First-principles data

With PET-OMat-S (machine-learned potential), we obtain for Zr (space group Fm-3m) a ΔE vs. HCP of 33.37 meV atom⁻¹.